First-principles data

1. In5Al2As6Sb (Cm), neutral H interstitial, 28-atom cell: OFR2 theoretical gap between filled and empty levels 0.000 eV
2. hexagonal BaIr2In9 (No. 191): GGA-PBEsol density of states within about 0.4 eV of the Fermi level 0.263 states/eV per atom
3. orthorhombic ScBiO3(100) (No. 62), d_slab = 8.8 Å: GGA-PBEsol theoretical smallest direct gap 2.303 eV
4. tetragonal ScNi2Al2 (No. 129), tantalum on the scandium site, 1/8 substitution: optB86b-vdW (remark: doubtful: it includes the strain energy of another functional's geometry) substitution energy 1.6 eV
5. tetragonal Nb6MoRu (No. 139): optB88-vdW density of states within about 0.4 eV of the Fermi level 0.742 states/eV per atom
6. low cristobalite (SiO2), (001) slab, d_slab = 7.0 Å: HSE mean distance to the nearest neighbour 1.570 Å, distance between the film's outermost nuclei 6.223 Å, shortest distance between two atoms 1.508 Å
7. monoclinic In2GaAl2As5(100) (No. 5), d_slab = 13.9 Å: GGA-PBEsol electron affinity 3.8 eV
8. monoclinic Sc2W2C3(001) (No. 12), d_slab = 15.5 Å: HSE12 density of states within about 0.2 eV of the Fermi level 0.267 states/eV per atom
9. cubic K4Ta3BiO12 (No. 229), niobium on the tantalum site, 1/6 substitution: PBE0 theoretical widest gap near the Fermi level 2.997 eV, theoretical gap between filled and empty levels 2.997 eV
10. Zr2IrCo3 (R-3m), neutral Zr vacancy, 24-atom cell, from the pure elements: GGA-PBEsol defect formation energy 2.5 eV
11. monoclinic Sr2NiGe2(010) (No. 12), d_slab = 4.3 Å: GGA-PBEsol surface energy 0.7 J/m²
12. trigonal GeSb4Te7, tungsten on the antimony site (site 2 of 2), 1/16 substitution: DFT-LDA (remark: doubtful: it includes the strain energy of another functional's geometry) substitution energy 2.2 eV
13. rhombohedral CaScBi2 (No. 166), tin on the bismuth site, 1/14 substitution: r2SCAN+rVV10+SOC density of states within about 0.4 eV of the Fermi level 0.334 states/eV per atom
14. tetragonal Sr2CrTaO6 (No. 87): evGW0@r2SCAN (remark: not the ground state) theoretical widest gap near the Fermi level 3.571 eV, theoretical gap between filled and empty levels 3.571 eV
15. rhombohedral Ga2Al3N4P (No. 160): HSE density of states within about 0.4 eV of the Fermi level 0.046 states/eV per atom
16. tetragonal CuIn5S4Se4 (No. 111), phosphorus on the selenium site, 1/8 substitution: HSE (remark: doubtful: it includes the strain energy of another functional's geometry) substitution energy 2.1 eV